- polar Pca2₁ phase of Hf0.5Zr0.5O2 with 12.5 cat.% Gd and compensating vacancies on 3.12% of O sites, (001) layer strained biaxially by +2%, random alloy modelled by a single Hf14Zr14Gd4O62 SQS, no domain walls, long axis as 1 and polarization direction as 3, fluorite taken as the nonpolar reference: r2SCAN+rVV10 (remark: not checked against measurements) d33,f (clamped film, out-of-plane) -5.15 pm/V
- polar Pca2₁ phase of Hf0.5Zr0.5O2 with 3.12 cat.% Ba and compensating vacancies on 1.56% of O sites, (001) layer strained biaxially by +1%, random alloy modelled by a single Zr16Hf15BaO63 SQS, no domain walls, long axis as 1 and polarization direction as 3, fluorite taken as the nonpolar reference: DFT (PBEsol) (remark: not checked against measurements) d33,f (clamped film, out-of-plane) -5.09 pm/V
- polar orthorhombic (Pca21) Hf0.5Zr0.5O2 with Mg on 3.12% of the cation sites and compensating vacancies on 1.56% of the O sites, (111) film at +2% biaxial strain, one quasi-random Zr16Hf15MgO63 cell, single domain, axis 1 the long one and 3 along the polarization as counted from fluorite: DFT (r2SCAN) (remark: not checked against measurements) d33,f (clamped film, out-of-plane) -0.37 pm/V
- wurtzite GaN with In on 33.3% of the cation sites, (0001) film at 0% biaxial strain, one quasi-random Ga32In16N48 cell, single domain: DFT (PBEsol) (remark: the same calculation in r2SCAN+rVV10 missed its lab check) d33,f (clamped film, out-of-plane) 2.92 pm/V
- wurtzite AlN doped with 33.3% Sc on the cation sites, (0001)-oriented film at +1% biaxial strain, single Al32Sc16N48 special quasirandom structure, monodomain: DFT-LDA (remark: not checked against measurements) d33,f (clamped film, out-of-plane) 20.62 pm/V
- polar orthorhombic (Pca2_1) ZrO2, Ge on 6.25% of cation sites, dopants filling adjacent cation planes in turn, planes normal to the polar phase's c axis, 0 GPa, relaxed Zr30Ge2O64 supercell, single domain, 1-axis on the long axis, 3-axis on the polarization vector as defined from cubic fluorite: hybrid DFT (HSE06) (remark: not checked against measurements) effective piezoelectric coefficient d33,f of a clamped film along c -3.85 pm/V
- Pca2₁ HfO2 with 6.25% Si on the cation sites, (001) layer strained biaxially by -2%, random alloy modelled by a single Hf30Si2O64 SQS, no domain walls, long axis as 1 and polarization direction as 3, fluorite taken as the nonpolar reference: DFT (PBEsol) (remark: not checked against measurements) d33,f (clamped film, out-of-plane) -2.36 pm/V
- wurtzite AlN alloyed with Ca and Ti at 8.33% and 8.33% of the cation sites, respectively, (0001)-oriented film at +3% biaxial strain, single Al40Ca4Ti4N48 special quasirandom structure, monodomain: r2SCAN+rVV10 (remark: this method missed its lab check) d33,f (clamped film, out-of-plane) 11.22 pm/V
- polar Pca2₁ phase of HfO2 with 6.25 cat.% Ba and compensating vacancies on 3.12% of O sites, (001) layer strained biaxially by +2%, random alloy modelled by a single Hf30Ba2O62 SQS, no domain walls, long axis as 1 and polarization direction as 3, fluorite taken as the nonpolar reference: DFT (PBEsol) (remark: not checked against measurements) d33,f (clamped film, out-of-plane) -7.43 pm/V
- polar Pca2₁ phase of ZrO2 with 6.25 cat.% Y and compensating vacancies on 1.56% of O sites, (111) layer strained biaxially by 0%, random alloy modelled by a single Zr30Y2O63 SQS, no domain walls, long axis as 1 and polarization direction as 3, fluorite taken as the nonpolar reference: DFT-LDA (remark: not checked against measurements) d33,f (clamped film, out-of-plane) -1.18 pm/V
- La-doped ferroelectric orthorhombic ZrO2 (Pca2_1) with 12.5% of the cations substituted, the dopants clustered on neighboring sites and charge-compensating vacancies on 3.12% of the O sites, 0 GPa, relaxed Zr28La4O62 supercell, single domain, 1-axis on the long axis, 3-axis on the polarization vector as defined from cubic fluorite: r2SCAN+rVV10 (remark: not checked against measurements; the polar phase is strongly distorted) effective piezoelectric coefficient d33,f of a clamped film along c 7.93 pm/V
- polar Pca2₁ phase of ZrO2 with 6.25 cat.% Er and compensating vacancies on 1.56% of O sites, (001) layer strained biaxially by -2%, random alloy modelled by a single Zr30Er2O63 SQS, no domain walls, long axis as 1 and polarization direction as 3, fluorite taken as the nonpolar reference: DFT-LDA (remark: not checked against measurements; functionals disagree widely) d33,f (clamped film, out-of-plane) -2.63 pm/V
- polar Pca2₁ phase of HfO2 with 3.12 cat.% Ca and compensating vacancies on 1.56% of O sites, (001) layer strained biaxially by -2%, random alloy modelled by a single Hf31CaO63 SQS, no domain walls, long axis as 1 and polarization direction as 3, fluorite taken as the nonpolar reference: r2SCAN+rVV10 (remark: not checked against measurements) d33,f (clamped film, out-of-plane) -1.78 pm/V
- wurtzite GaN doped with 4.17% B on the cation sites, (0001)-oriented film at -1% biaxial strain, single Ga46B2N48 special quasirandom structure, monodomain: DFT (PBEsol) (remark: the same calculation in r2SCAN+rVV10 missed its lab check) d33,f (clamped film, out-of-plane) 1.45 pm/V
- polar Pca2₁ phase of Hf0.5Zr0.5O2 with 12.5 cat.% Ga and compensating vacancies on 3.12% of O sites, (001) layer strained biaxially by +2%, random alloy modelled by a single Hf14Zr14Ga4O62 SQS, no domain walls, long axis as 1 and polarization direction as 3, fluorite taken as the nonpolar reference: DFT-LDA (remark: not checked against measurements; the polar phase is strongly distorted) d33,f (clamped film, out-of-plane) -5.08 pm/V
- wurtzite AlN alloyed with Ca and Si at 16.7% and 16.7% of the cation sites, respectively, (0001)-oriented film at -3% biaxial strain, single Al32Ca8Si8N48 special quasirandom structure, monodomain: r2SCAN+rVV10 (remark: this method missed its lab check; functionals disagree widely) d33,f (clamped film, out-of-plane) 1.36 pm/V